Formula, Space group, Method, Result
TaFe4Cu, F-43m, r²SCAN, absolute value of the spin moment μS at the Ta site (SOC included) 0.76 Bohr magnetons; absolute value of the spin moment μS at the Fe site (SOC included) 2.30 Bohr magnetons; total spin magnetic moment with spin-orbit coupling 7.75 μB per formula unit
SrAg3Co4O12, Im-3, r2SCAN+U, μ0M 0.40 T; spin polarization ratio at the Fermi level 100 %